Computed values

glassy InGaZnO₄, In atom (neighbours O at 2.00, 2.07, 2.09 and 2.16 Å; nearest metal Zn at 3.13 Å; 2.24 Å from the defect) at an O vacancy (charge +2; the missing O was bonded to 2 In and 1 Zn; nearest metals Zn at 2.1 Å, In at 2.2 Å, In at 2.4 Å, Ga at 3.1 Å and Ga at 3.4 Å) / r2SCAN ΔSCF (remark: not checked against measurements; a learned potential made the glass; without the cell's charged background, about 0.2 eV higher per unit of positive charge) / XPS chemical shift ΔEb of the In 3d level relative to its mean in the defect-free film 0.40 eV